## IrO7Sc3 in C222_1, 193Ir Mössbauer spectroscopy
r²SCAN results
isomer shift against Ir metal (Ir): 0.32 mm/s

## BaFe2O4 in Cmc2_1
r2SCAN+U shifted to the HSE06 gap results
refractive index at long wavelengths: 1.95
electronic permittivity: 3.81
refractive index at 589 nm: 2.01
birefringence at long wavelengths: 0.013
birefringence at 589 nm: 0.014
Abbe number: 22

## Cs2ZrO3 in Cmcm
r²SCAN results
electrons per atom (filled shells, Cs 5p): 5.9
band centre from the valence band top (filled shells, Cs 5p): -7.26 eV
electrons per atom (filled shells, Zr 4d): 2.0
band centre from the valence band top (filled shells, Zr 4d): -1.90 eV
electrons per atom (filled shells, O 2p): 5.1
band centre from the valence band top (filled shells, O 2p): -1.09 eV

## BaPd4Zn8 in I4/mmm
r²SCAN results
plasma frequency: 5.25 eV
rms Fermi velocity: 6.81 ×10⁵ m/s
resistivity times mean free path: 12.9 ×10⁻¹⁶ Ω m²
lowest plasma frequency: 3.53 eV
highest plasma frequency: 5.92 eV
resistivity times mean free path along best axis: 10.4 ×10⁻¹⁶ Ω m²

## BaZn2V2O8 in R-3
r²SCAN results
formation energy: -2.50 eV/atom

## Co8Hf2NbSc in R3m
r²SCAN results
resistivity times mean free path along worst axis: 19.4 ×10⁻¹⁶ Ω m²
spin polarisation of current: 29 %

## CaMg3Sn4Sr2 in P-4m2
r²SCAN results
unscreened plasma energy of free electrons: 3.65 eV
least unscreened plasma energy over polarisations: 0.51 eV
lowest plasmon: 11.42 eV
sunlight absorbed by an opaque piece: 48 %
daylight through a 10 nm film: 22 %
width of hyperbolic range: 0.84 eV

## Ca2PdNbO6 in P21/m
r²SCAN results
electron effective mass: 1.40 m_e